Q: What does r2SCAN give for tetragonal niobium oxyphosphate?
A: The energy released on reaction with ice is 0.00 eV per molecule.